Simulation summary

| crystal | case | method | remark | shift of the vacuum level from the unmodified surface (against the potential deep in the slab) [eV] |
|---|---|---|---|---|
| clean 4H-SiC(112̄0) after uptake of 0.9 HBr/nm² | 1.07 nm² cell | RPBE//r²SCAN+rVV10 | r2SCAN+rVV10 missed its lab check on level shifts | 0.10 |
| Ge(110):H (1 ML H on the top Ge atoms) after adsorption of 4.4 O per nm² | 1.36 nm² cell | RPBE//r²SCAN+rVV10 | r2SCAN+rVV10 missed its lab check on level shifts | 0.75 |